DFT results

[r2SCAN with semicore states] amorphous InGaZnO4 of low density (5.24 g/cm³), O atom (bonded to 2 In, 1 Ga and 1 Zn at 1.86 to 2.41 Å), defect-free, quenched sample 7 (remark: such values missed their lab check; a learned potential made the glass): ¹⁷O NMR quadrupolar coupling parameter C_Q = 3.04 MHz